First-principles data

Formula, System, Theory, Remark, Energy of the crystal that it was cut from relative to the bulk monoclinic (P21/c) phase [meV per cation]
free-standing (110) slab of tetragonal (P42/nmc) HfO2 with 6 cation layers, "indexed on a 3.6 × 3.6 × 5.2 Å cell, 1×2 cell, bare, held to its symmetry", HSE06 on r2SCAN+rVV10 geometries, not checked against measurements, 154.7